Simulation summary

Task: estimate the PBE+U result for Mn2 Na2 O6 Te1 (C2/m).
Answer: magnetic moment 0.00 μB/atom